DFT results

## β-silicon carbide, Ge-for-C substitution (Ge_C), neutral charge state
GGA-PBEsol results
Ge–Si distance to the 4 nearest Si neighbors: 2.17 angstrom
Ge–Si stretching force constant for the 4 nearest Si neighbors: 16.6 eV/Å²